{"compound": "monoclinic HfO2", "space_group": "P21/c", "system": "Zr on Hf's site next to interstitial Cu, charge 0, spin 1/2, about C1 symmetry, nucleus: Hf with 7 O at 2.04 to 2.25 Å, 3.41 Å from the atom with the most spin", "method": "PBEsol on HSE06 geometries", "remark": "hardly checked against measurements for such a metal; this charge is never the stable one; the isotropic part lacks core polarization", "¹⁷⁷Hf Fermi contact hyperfine interaction [MHz]": 21.6, "¹⁷⁷Hf dipolar HFC A_dip (A∥ = A_iso + 2A_dip) [MHz]": -0.69}